First-principles data

titanium molybdenum nitride TiMoN<sub>2</sub> (P3m1, No. 156); PW91 (remark: doubtful: it includes the strain energy of another functional's geometry); formation energy: -1.08 eV per atom
W<sub>2</sub>S<sub>3</sub>Te (Imm2, No. 44); PET-OMat-S (machine-learned potential) (remark: doubtful: it includes the strain energy of another functional's geometry); formation energy: -0.59 eV per atom